First-principles data

## RuCoNiSi6 (space group Imm2, #44), at 16 GPa
PBEsol results
density of states within about 0.2 eV of the Fermi level: 0.302 states/eV per atom

## SnGeSb2Se5 (space group R3m, #160)
rev-vdW-DF2 results
remark: doubtful
density of states within about 0.2 eV of the Fermi level: 0.105 states/eV per atom

## Ge3C (space group P3m1, #156)
r2SCAN+rVV10 results
density of states within about 0.2 eV of the Fermi level: 0.156 states/eV per atom
mean Fermi velocity: 4.452 10⁵ m/s

## ZrTiNb2N4 (space group R3m, #160), -1% biaxial strain in the (0001) plane
MS2 results
density of states within about 0.2 eV of the Fermi level: 0.406 states/eV per atom